HgMnCl6 (R-3m) by r2SCAN+U+rVV10 → magnetization M 0.00 μB/atom
monoclinic Mg3Ga7 (#12) by r²SCAN → mean atoms-in-molecules (AIM) basin volume for Mg 6.4 Å³, mean atoms-in-molecules (AIM) basin volume for Ga 22.9 Å³
hexagonal Zr6NbBi2 (#189) by r²SCAN → volume-normalised absorption cross-section of a small spherical particle in water over 400–700 nm 14 μm²/μm³, volume-normalised absorption cross-section of a small spherical particle in water over 700–1350 nm 4.3 μm²/μm³
SrMg2Ga (Cmcm) by r²SCAN → stiffness coefficient c44 18.4 GPa, stiffness coefficient c55 43.2 GPa, stiffness coefficient c66 29.3 GPa